ZnInGaO4 (indium gallium zinc oxide) in R3m, substitutional Co impurity at the Zn site (Co_Zn), modeled as ordered, 1 x 10^20 defects per cm^3 of charge +1 and 4 unpaired spins, ignoring phonon scattering by free carriers, mean over all directions by r2SCAN + T-matrix and Boltzmann transport (remark: this method missed its lab check on dopants that give free carriers; the defect's scattering is probably a little low; leaves out scattering by the defect's spin or reorientation; the change in the bonds probably reaches beyond the atoms calculated; the real, disordered material conducts heat much less well) → κ_L (300 K, defect IFC perturbation only) 22.3 W m⁻¹ K⁻¹
4H-silicon carbide, substitutional Ca impurity at the C site (Ca_C), Ca_C(h) in 4H, charge state +3, 1 unpaired e⁻, off-center relaxation, phonon scattering by free carriers omitted, N = 1×10^20 cm^-3, orientationally averaged by HSE06 (partly with r2SCAN force constants) + T-matrix and Boltzmann transport (remark: the same calculation in r2SCAN missed its lab check on dopants that give free carriers; leaves out scattering by the defect's spin or reorientation; may not be converged in the phonon mesh; rough, as its electronic state depends on the k-points) → lattice thermal conductivity at 300 K with defect scattering from the mass difference only 322 W m⁻¹ K⁻¹
GaN (gallium nitride), Al interstitial defect (Al_i), defects of charge +1 at 1×10²⁰ cm⁻³, no scattering by free electrons or holes, mean over crystal directions by r2SCAN + T-matrix and Boltzmann transport (remark: this method missed its lab check on dopants that give free carriers; the defect's scattering is probably a little low) → lattice thermal conductivity at 300 K with defect scattering from force-constant changes only (defect mass neglected) 84.9 W m⁻¹ K⁻¹
zinc-blende GeSi in F-43m, substitutional Co impurity at the Ge site (Co_Ge), modeled as ordered, uncharged defects at 1E20/cm³, 1 unpaired e⁻ each by r2SCAN + T-matrix and Boltzmann transport (remark: this method missed its lab check; leaves out scattering by the defect's spin or reorientation; rough, as its electronic state depends on the k-points; the real, disordered material conducts heat much less well) → lattice thermal conductivity (T = 300 K, boundary mean free path Λ_b = 20 nm) 7.63 W m⁻¹ K⁻¹, lattice thermal conductivity (T = 300 K, boundary mean free path Λ_b = 100 nm) 14.8 W m⁻¹ K⁻¹, lattice thermal conductivity (T = 300 K, boundary mean free path Λ_b = 1000 nm) 22.2 W m⁻¹ K⁻¹
Si (silicon), substitutional Te impurity (Te_Si), uncharged defects, concentration 1×10^20 cm^-3 by PBEsol (partly with r2SCAN force constants) + T-matrix and Boltzmann transport (remark: the same calculation in r2SCAN missed its lab check; rough, as its electronic state depends on the k-points; sensitive to a small gap between the defect's levels) → lattice thermal conductivity (T = 300 K, boundary mean free path Λ_b = 20 nm) 11.2 W m⁻¹ K⁻¹, lattice thermal conductivity (T = 300 K, boundary mean free path Λ_b = 100 nm) 18.8 W m⁻¹ K⁻¹, lattice thermal conductivity (T = 300 K, boundary mean free path Λ_b = 1000 nm) 26.0 W m⁻¹ K⁻¹
wurtzite ZnO in P63mc, Pb on Zn's site, neutral, 1e20 defects/cm³ by r2SCAN + T-matrix and Boltzmann transport (remark: this method missed its lab check) → lattice thermal conductivity perpendicular to the c axis at 300 K 23.6 W m⁻¹ K⁻¹, lattice contribution to the thermal conductivity in the c direction at 300 K 28.0 W m⁻¹ K⁻¹
wurtzite AlN in P63mc, interstitial Cr, charge +3, 3 unpaired electrons, no free-carrier scattering, averaged over directions by r2SCAN + T-matrix and Boltzmann transport (remark: this method missed its lab check on dopants that give free carriers; the defect's scattering is probably a little low; leaves out scattering by the defect's spin or reorientation) → κ_lat(300 K) at a defect concentration of 1×10¹⁷ cm⁻³ 344 W m⁻¹ K⁻¹, lattice thermal conductivity at 300 K for a defect concentration of 1 × 10¹⁸ cm⁻³ 336 W m⁻¹ K⁻¹, lattice thermal conductivity at 300 K for a defect concentration of 1 × 10¹⁹ cm⁻³ 282 W m⁻¹ K⁻¹, lattice thermal conductivity at 300 K for a defect concentration of 1 × 10²⁰ cm⁻³ 142 W m⁻¹ K⁻¹, phonon thermal conductivity at 300 K and a defect density of 1 × 10²¹ cm⁻³ 48.9 W m⁻¹ K⁻¹
β-gallium oxide in C2/m, C interstitial defect (C_i), defects of charge +4 at 1×10²⁰ cm⁻³, no scattering by free electrons or holes, mean over crystal directions by PBEsol (partly with r2SCAN force constants) + T-matrix and Boltzmann transport (remark: the same calculation in r2SCAN missed its lab check on dopants that give free carriers; the defect's scattering is probably a little low; rough, as a distortion around the defect is nearly unstable) → lattice thermal conductivity at 300 K with defect scattering from force-constant changes only (defect mass neglected) 8.76 W m⁻¹ K⁻¹
ZnTe (zinc telluride), substitutional In impurity at the Zn site (In_Zn), q = +1, defect density 1×10²⁰ cm⁻³, without phonon-carrier scattering by PBEsol (partly with r2SCAN force constants) + T-matrix and Boltzmann transport (remark: the same calculation in r2SCAN missed its lab check on dopants that give free carriers; the defect's scattering is probably a little low; the change in the bonds probably reaches beyond the atoms calculated) → κ_L (300 K, defect IFC perturbation only) 20.1 W m⁻¹ K⁻¹